Calculated properties

According to DFT-r2SCAN, orthorhombic Be2Ge5N8 [Pnma] has a formation enthalpy of -0.4 eV/atom.

According to DFT-r2SCAN, trigonal V2Mo [P-3m1] has a formation enthalpy of -0.1 eV/atom.

According to r2SCAN0, monoclinic RbLuYSbO6 [C2] has a formation enthalpy of -2.8 eV/atom.

At the DFT-r2SCAN level, cubic Pd6ThO8 [Fm-3m] shows a formation enthalpy of -1.3 eV/atom.

According to r2SCAN+D4, trigonal Hf4N3F2 [P-3m1] has a formation enthalpy of -2.3 eV/atom.

According to DFT-r2SCAN, rhombohedral Re3Cu3As4 [R-3] has a formation enthalpy of 0.0 eV/atom.

At the DFT-r2SCAN level, cubic Sr3LaGe4O12 [Im-3m] shows a formation enthalpy of -2.5 eV/atom.

According to HSEsol, LaMg3Sb3 [P63/mmc] has a formation enthalpy of -0.8 eV/atom.

According to DFT-PBEsol, cubic TiMoRe2 [Fm-3m] has a formation enthalpy of -0.3 eV/atom.

At the DFT-HSE06 level, tetragonal Au3PS4 [I-42m] shows a formation enthalpy of 0.0 eV/atom.

According to DFT-r2SCAN, orthorhombic Sc3TiN4 [Cmmm] has a formation enthalpy of -2.1 eV/atom.

At the revTPSS level, orthorhombic TaV2Si6 [C222] shows a formation enthalpy of -0.6 eV/atom.

At the DFT-r2SCAN level, MnAu7 [Fm-3m] shows a formation enthalpy of -0.1 eV/atom.

At the DFT-HSE06 level, monoclinic BeSi6C6 [C2/m] (no spin) shows a formation enthalpy of -0.1 eV/atom.

According to DFT-r2SCAN, Sc3Si5 [P-62m] has a formation enthalpy of -0.6 eV/atom. Experimentally, Sc3Si5 (AlB2 type, P6/mmm) has a formation enthalpy of -569 kJ/mol, or -0.737 eV/atom (298 K).

According to DFT-r2SCAN, orthorhombic Ca2PbZr3O9 [Pnma] has a formation enthalpy of -3.3 eV/atom.